DFT results

[r2SCAN ΔSCF on r2SCAN+rVV10 geometries] adsorbate-free Ge(100) with buckled Ge-Ge dimers in a p(2×2) arrangement, surface Ge atom (bonded to 3 Ge, and to N of the adsorbate; 0.6 Å below the adsorbate-free surface's top heavy atom; one of 2 alike) beside intact adsorbed Ti(NMe2)4, areal coverage of 0.78 per square nanometer (remark: its lab check passed, but had no case like this; a 3p hole stands in for the 3d one): BE(Ge 3d5/2) relative to E_vac of the surface prior to adsorption (single-line experimental calibration) = 33.95 eV, Ge 3d5/2 binding energy shift relative to the substrate peak = 0.15 eV, initial-state contribution to the substrate-referenced germanium 3d5/2 binding-energy shift = 0.08 eV, final-state term of ΔE_B(Ge 3d5/2) relative to the substrate peak = 0.07 eV